First-principles data

Ru(EtCp)2 adsorbed on chlorinated monoclinic HfO2(-111), with 2.3 terminal Cl and 6.9 bridging Cl per nm², coverage 0.76 per nm², intact; r2SCAN+rVV10 (remark: not checked against measurements); E_ad (negative values indicate attraction to the surface): -0.68 eV